r2SCAN+rVV10 predicts that trigonal Te has a bulk elastic modulus of 25 GPa. In the lab, it shows a bulk modulus of 23 GPa (298 K, isothermal).
r2SCAN+rVV10 gives RbCuCl$_{2}$ (space group R$\bar{3}$m) an electron band mass of 0.66 m₀.